Simulation summary

Within r2SCAN+rVV10, a surface O atom (bonded to 2 H and Hf; donating an H bond to O; 0.1 Å above the adsorbate-free surface's top heavy atom) beside intact adsorbed AlEt3 on hydroxylated monoclinic HfO2(-111), with 2.3 terminal OH and 2.3 bridging OH per nm² (coverage 0.76 per nm²) (remark: a bond of the surface opens) is found to have a shortest bond length O-H of 0.96 Å, a longest bond length O-H of 1.00 Å, a bond length O-Hf of 2.25 Å and a hydrogen-bond length from H to its acceptor (donated to O) of 1.68 Å. A surface O atom (bonded to 2 H and 2 Al; donating an H bond to Br, donating 2 H bonds to O; level with the adsorbate-free surface's top heavy atom) beside reacted HBr (split into Br (with no bond to the surface) and H (on O)) on hydroxylated α-Al2O3 (0001) facet with bridge-bonded OH at a surface concentration of 15.3/nm² (surface concentration Γ = 0.73 nm⁻²) was studied in r2SCAN+rVV10 (remark: other products may be lower), where its shortest bond length O-H equals 0.99 Å, its longest bond length O-H equals 1.04 Å, its shortest bond length O-Al equals 1.90 Å, its longest bond length O-Al equals 2.11 Å, its shortest hydrogen-bond length from H to its acceptor (donated to O) equals 1.97 Å and its hydrogen-bond length from H to its acceptor (donated to Br) equals 1.94 Å. An O atom (in a molecule with no bond to the surface; bonded to 2 H; accepting an H bond from O, donating an H bond to O) of intact adsorbed H2O on amorphous SiO2 with 4.1 OH per nm² (coverage 0.69 per nm²) was studied in r2SCAN+rVV10 (remark: one small patch, and a learned potential made the glass; the surface is metastable, as it has a lower form), where its shortest bond length O-H equals 0.96 Å, its longest bond length O-H equals 0.97 Å, its hydrogen-bond length from H to its acceptor (accepted from O) equals 1.63 Å, its hydrogen-bond length from H to its acceptor (donated to O) equals 1.89 Å and its height above the adsorbate-free surface's top heavy atom equals -0.6 Å. An O atom (in H2O, which has no bond to the surface; bonded to 2 H; donating an H bond to O) of reacted H2O2 (split into O (on Si) and H2O (with no bond to the surface)) on dimerized Si(100) (2×1) with a monolayer of H, one on each dimer atom (surface concentration Γ = 0.85 nm⁻²) was studied in r2SCAN+rVV10 (remark: other products may be lower), where its shortest bond length O-H equals 0.96 Å, its longest bond length O-H equals 0.97 Å, its hydrogen-bond length from H to its acceptor (donated to O) equals 1.96 Å and its height above the adsorbate-free surface's top heavy atom equals 2.7 Å. A surface O atom (bonded to 2 H and 3 Mg; donating an H bond to Cl, donating 2 H bonds to O; 0.2 Å above the adsorbate-free surface's top heavy atom) beside reacted HCl (split into Cl (with no bond to the surface) and H (on O)) on hydroxylated (111) surface of MgO with a bridging OH coverage of 13.1 nm⁻² (surface concentration Γ = 1.09 nm⁻²) was studied in r2SCAN+rVV10 (remark: other products may be lower), where its shortest bond length O-H equals 0.98 Å, its longest bond length O-H equals 1.05 Å, its shortest bond length O-Mg equals 2.17 Å, its longest bond length O-Mg equals 2.36 Å, its shortest hydrogen-bond length from H to its acceptor (donated to O) equals 2.14 Å and its hydrogen-bond length from H to its acceptor (donated to Cl) equals 1.80 Å. A surface O atom (bonded to 2 H and Zn; donating 2 H bonds to O; 0.6 Å above the adsorbate-free surface's top heavy atom) beside reacted acetylacetone (enol) (split into C5H7O2 (on Zn) and H (on O)) on hydroxyl-covered wurtzite-type ZnO(0001) bearing 5.6 bridge-bonded OH groups per square nanometer (surface concentration Γ = 0.92 nm⁻²) was studied in r2SCAN+rVV10 (remark: the slab has an unscreened polarization field; other products may be lower), where its shortest bond length O-H equals 0.98 Å, its longest bond length O-H equals 1.00 Å, its bond length O-Zn equals 2.06 Å and its shortest hydrogen-bond length from H to its acceptor (donated to O) equals 1.67 Å. Within r2SCAN+rVV10, a surface O atom (bonded to 2 H and Zr; donating an H bond to O; 0.9 Å above the adsorbate-free surface's top heavy atom) beside reacted hexafluoroacetylacetone (enol) (split into C5HF6O2 (on Zr) and H (on O)) on OH-terminated m-ZrO2(-111) (4.5 bridging OH nm⁻²) (surface concentration Γ = 0.75 nm⁻²) (remark: other products may be lower) is found to have a shortest bond length O-H of 0.97 Å, a longest bond length O-H of 0.98 Å, a bond length O-Zr of 2.33 Å and a hydrogen-bond length from H to its acceptor (donated to O) of 1.94 Å.